First-principles data

With PBEsol ΔSCF on r²SCAN+rVV10 geometries, we obtain for a C atom (in C6H16HfN2; bonded to 2 H, N and C; one of 2 alike) of the adsorbed product of the step O-H* + O-Hf(NEtMe)3* → (O)2Hf(NEtMe)2* + HNEtMe (earlier: Hf(NEtMe)4 binds at O-H and loses NEtMe as HNEtMe) on (2×1)-reconstructed Si(100) surface with one Si–OH and one Si–H per dimer, all Si–OH on the same side of the row (adsorption density 0.85 nm⁻²) (remark: not checked against measurements; the product may have lower forms) a C 1s chemical shift referenced to the carbon atom bonded to 2 H, N and C in the free tetrakis(ethylmethylamido)hafnium molecule of -0.56 eV.
Calculations on C<sub>O</sub>–V<sub>O</sub> in baddeleyite (zirconium oxide) (charge -2, on the O site with 4 Zr at 2.15 to 2.27 Å, atom: C with 4 Zr at 2.11 to 2.18 Å and 2 O at 2.64 to 2.73 Å, part of the defect) with r²SCAN ΔSCF (remark: such values missed their lab check; less sure, as charge may have moved towards the hole) yield a ΔE<sub>B</sub>(C 1s) relative to C_i (q = +4) of -11.93 eV and a final-state screening term in ΔE<sub>B</sub>(C 1s) relative to C_i(q = +4) of -1.69 eV.
With RPBE ΔSCF on r²SCAN+rVV10 geometries, we obtain for a C atom (bonded to 2 H and 2 C) of intact adsorbed CpH on bare Ir(111) (coverage 0.98 per nm²) (remark: not checked against measurements) a core-level C 1s binding-energy shift (relative to C bonded to 2 H and 2 C in gaseous CpH, after adding the adsorbate-free surface's work function) of -1.51 eV.
With RPBE ΔSCF on r²SCAN+rVV10 geometries, we obtain for a C atom (in C2H5; bonded to 3 H and C, and to Ti of the surface) of reacted GaEt3 (split into C4H10Ga (on Si and Ti) and C2H5 (on Si and Ti)) on clean (001) face of TiSi<sub>2</sub> in the C54 structure (adsorption density 0.64 nm⁻²) (remark: not checked against measurements; the thin slab distorts; the surface is metastable, as it has a lower form; other products may be lower) a binding-energy shift of the C 1s photoemission line, vacuum-referenced by adding the adsorbate-free surface's work function, relative to C attached to 3 H and one C in gas-phase GaEt3 of -1.34 eV.
Calculations on a C atom (in CH2O2; bonded to H and 2 O, and to C of the surface) of reacted HCOOH (turned into C2H5O2 (with CH3 from the slab, on Si)) on (101) surface of α-cristobalite SiO<sub>2</sub> bearing 2.4 trimethylsiloxy and 2.4 OH groups per square nanometer (adsorption density 0.61 nm⁻²) with r²SCAN ΔSCF on r²SCAN+rVV10 geometries (remark: not checked against measurements; one of several forms of this termination; other products may be lower) yield a C 1s binding energy shift vs. gaseous HCOOH (reference C bonded to H and 2 O) of -2.81 eV, an initial-state part of the C 1s shift (relative to C bonded to H and 2 O in gaseous HCOOH) of -1.01 eV and a final-state (screening) part of the C 1s shift (relative to C bonded to H and 2 O in gaseous HCOOH) of -1.80 eV.
With HSE06 ΔSCF on r²SCAN+rVV10 geometries, we obtain for a C atom (bonded to 2 H and 2 C) of intact adsorbed EtCOOH on bare α-Al2O3(0001) (coverage 0.73 per nm²) (remark: not checked against measurements; at best metastable, as a reacted form is lower) a core-level C 1s binding-energy shift (relative to C bonded to 2 H and 2 C in gaseous EtCOOH) of -0.15 eV.
With PBEsol ΔSCF on r²SCAN geometries, we obtain for C<sub>N</sub>–O<sub>N</sub> in wurtzite aluminium nitride in P6<sub>3</sub>mc (charge 0, atom: C with 4 Al at 1.88 to 1.90 Å, part of the defect) (remark: such values missed their lab check) a C 1s core-level binding energy shift relative to substitutional C on the N site in charge state -1 of 0.62 eV.
Calculations on a C atom (bonded to H, O and 2 C) of intact adsorbed iPrOH on monoclinic HfO<sub>2</sub> (-111) surface after fluorination (18.3 × 10¹⁴ F atoms/cm²) (adsorption density 0.76 nm⁻²) with r²SCAN ΔSCF on r²SCAN+rVV10 geometries (remark: not checked against measurements; the surface is metastable, as it has a lower form; a bond of the surface opens) yield a core-level C 1s binding-energy shift (relative to C bonded to H, O and 2 C in gaseous iPrOH) of 0.61 eV, an initial-state part of the C 1s shift (relative to C bonded to H, O and 2 C in gaseous iPrOH) of 1.74 eV and a final-state (screening) part of the C 1s shift (relative to C bonded to H, O and 2 C in gaseous iPrOH) of -1.13 eV.
Calculations on a C atom (bonded to 2 C and 2 Co) of intact adsorbed dicobalt hexacarbonyl tert-butylacetylene on bare RuAl(110) (coverage 1.00 per nm²) with r²SCAN ΔSCF on r²SCAN+rVV10 geometries (remark: not checked against measurements; at best metastable, as a reacted form is lower) yield a core-level C 1s binding-energy shift (relative to C bonded to 2 C and 2 Co in gaseous CCTBA, after adding the adsorbate-free surface's work function) of -1.90 eV, an initial-state part of the C 1s shift (relative to C bonded to 2 C and 2 Co in gaseous CCTBA, after adding the adsorbate-free surface's work function) of 0.07 eV and a final-state (screening) part of the C 1s shift (relative to C bonded to 2 C and 2 Co in gaseous CCTBA, after adding the adsorbate-free surface's work function) of -1.97 eV.
With RPBE ΔSCF on r²SCAN+rVV10 geometries, we obtain for a C atom (bonded to H and 2 C, and to 2 Mo of the surface) of intact adsorbed aniline on bare Mo(110) (coverage 0.89 per nm²) (remark: not checked against measurements) a ΔBE(C 1s) vs. C bonded to H and 2 C in C6H5NH2(g) (heavy-neighbor distances 1.39 and 1.39 Å, adsorbate-free surface work function added) of -0.90 eV.
With HSE06 ΔSCF on r²SCAN+rVV10 geometries, we obtain for a C atom (bonded to 3 H and C) of intact adsorbed EtSH on amorphous InGaZnO<sub>4</sub> bearing 6.9 OH groups per square nanometer (adsorption density 0.86 nm⁻²) (remark: not checked against measurements; one small patch, and a learned potential made the glass; the surface is metastable, as it has a lower form) a ΔE<sub>B</sub>(C 1s) relative to C bonded to 3 H and C in C2H5SH(g) of -0.39 eV.
With PBEsol ΔSCF on r²SCAN geometries, we obtain for C<sub>N</sub>–O<sub>i</sub> in β-trisilicon tetranitride (charge -1, on the N site with 3 Si at 1.73 to 1.74 Å, atom: C with 1 O at 1.49 Å and 3 Si at 1.84 Å, part of the defect) (remark: such values missed their lab check) a C 1s core-level binding energy shift relative to substitutional C on the Si site in charge state 0 of -5.62 eV.
With r²SCAN ΔSCF on r²SCAN+rVV10 geometries, we obtain for a C atom (in C3H9Si; bonded to 3 H and Si, and to Ru of the surface; one of 2 alike) of reacted SiMe3Cl (split into C3H9Si (on Ru) and Cl (on Ru)) on bare Ru(0001) (coverage 0.99 per nm²) (remark: not checked against measurements; other products may be lower) a BE(C 1s) + Φ(adsorbate-free surface) − BE(C 1s, C bonded to 3 H and Si in SiMe3Cl gas) of -1.49 eV, an initial-state part of the C 1s shift (relative to C bonded to 3 H and Si in gaseous SiMe3Cl, after adding the adsorbate-free surface's work function) of 1.40 eV and a final-state (screening) part of the C 1s shift (relative to C bonded to 3 H and Si in gaseous SiMe3Cl, after adding the adsorbate-free surface's work function) of -2.89 eV.
With HSE06 ΔSCF, we obtain for a C atom (bonded to 4 Si at 1.88 to 1.90 Å; 6.4 Å into the 4H-SiC from the interface at the Si face (0001) of 4H-SiC) in a stack of atomistic model 2 of SiO<sub>2</sub> on the basal planes of 4H-SiC (remark: atoms' shifts narrowly missed their lab check; one small model of the interface) a C 1s core-level shift with respect to the mean binding energy in the 4H-SiC interior of 0.00 eV.
Calculations on a C atom (in C2H5Ga; bonded to 2 H, C and Ga) of reacted GaEt3 (split into C2H5Ga (on Rh) and 2 × C2H5 (on Rh)) on bare Rh(111) surface (adsorption density 1.01 nm⁻²) with r²SCAN ΔSCF on r²SCAN+rVV10 geometries (remark: not checked against measurements; other products may be lower) yield a core-level C 1s binding-energy shift (relative to C bonded to 2 H, C and Ga in gaseous GaEt3, after adding the adsorbate-free surface's work function) of -0.45 eV, an initial-state part of the C 1s shift (relative to C bonded to 2 H, C and Ga in gaseous GaEt3, after adding the adsorbate-free surface's work function) of 1.59 eV and a final-state (screening) part of the C 1s shift (relative to C bonded to 2 H, C and Ga in gaseous GaEt3, after adding the adsorbate-free surface's work function) of -2.04 eV.
Calculations on a C atom (in C4H10Ga; bonded to 3 H and C; C-C 1.52 Å) of reacted GaEt3 (split into C4H10Ga (on W) and C2H5 (on W)) on bare W(110) surface (adsorption density 0.88 nm⁻²) with RPBE ΔSCF on r²SCAN+rVV10 geometries (remark: not checked against measurements; other products may be lower) yield a binding-energy shift of the C 1s photoemission line, vacuum-referenced by adding the adsorbate-free surface's work function, relative to C attached to 3 H and one C in gas-phase GaEt3 of -0.93 eV.
With r²SCAN ΔSCF on r²SCAN+rVV10 geometries, we obtain for a C atom (bonded to 2 H, N and C; one of 2 alike) of intact adsorbed SiH3(NEt2) on clean Si-Co-Si trilayer-terminated CoSi<sub>2</sub>(111) (adsorption density 0.91 nm⁻²) (remark: not checked against measurements; at best metastable, as a reacted form is lower) a core-level C 1s binding-energy shift (relative to C bonded to 2 H, N and C in gaseous SiH3(NEt2), after adding the adsorbate-free surface's work function) of -0.43 eV, an initial-state part of the C 1s shift (relative to C bonded to 2 H, N and C in gaseous SiH3(NEt2), after adding the adsorbate-free surface's work function) of 1.73 eV and a final-state (screening) part of the C 1s shift (relative to C bonded to 2 H, N and C in gaseous SiH3(NEt2), after adding the adsorbate-free surface's work function) of -2.16 eV.
Calculations on a C atom (bonded to 3 Si at 1.82 to 1.85 Å and 1 Al at 2.33 Å; 0.0 Å from the defect's centre; 0.9 Å into the 4H-SiC from the interface at the C face (000-1) of 4H-SiC) at a C dangling bond (backed by three Si) (charge -1; 0.9 Å into the 4H-SiC from the interface at the C face (000-1) of 4H-SiC) in a stack of Al<sub>2</sub>O<sub>3</sub> on (0001)-oriented SiC (4H polytype) with HSE06 ΔSCF (remark: atoms' shifts narrowly missed their lab check; one small model of the interface) yield a C 1s BE shift (reference: mean peak position inside defect-free 4H-SiC) of -1.24 eV.
With RPBE ΔSCF on r²SCAN+rVV10 geometries, we obtain for a C atom (in C3H9GeO3; bonded to 3 H and O; one of 3 alike) of reacted Ge(OMe)4 (split into C3H9GeO3 (on Cu) and CH3O (on Cu)) on bare Cu(111) surface (adsorption density 1.14 nm⁻²) (remark: not checked against measurements; other products may be lower; the hole is probably overscreened in this small cell; a charge-transfer final state, so the main line may lie higher) a core-level C 1s binding-energy shift (relative to C bonded to 3 H and O in gaseous Ge(OMe)4, after adding the adsorbate-free surface's work function) of -0.96 eV.
Calculations on a C atom (in CH3; bonded to 3 H, and to Ta of the surface; one of 2 alike) of reacted InMe3 (split into CH3In (on Ta) and 2 × CH3 (on Ta)) on distorted cubic TaN(100) without adsorbates (adsorption density 0.65 nm⁻²) with PBEsol ΔSCF on r²SCAN+rVV10 geometries (remark: not checked against measurements; the thin slab distorts; the surface is metastable, as it has a lower form; the slab is probably too thin, so it may be 0.4 eV off; other products may be lower) yield a C 1s core-level shift relative to C bonded to 3 H and In in gas-phase InMe3, with the work function of the adsorbate-free surface added of -2.29 eV.